Crystal  Symmetry  Case  Theory  Result
Ca6AlGaO2  Fm-3m  -  PET-OMat-S (machine-learned potential)  lowest Γ-point phonon frequency excluding acoustic modes (imaginary reported as negative) 39.68 cm⁻¹
trigonal SrGaSiH  P3m1, No. 156  -2.4% (10-10) biaxial strain  MS2  theoretical bandgap energy 0.6 eV
Sc5In4Ga  P4/mmm  -  PBEsol  E_f -0.5 eV per atom
C20H12F2N4O4  Cc  -  rVV10  E_f -0.3 eV per atom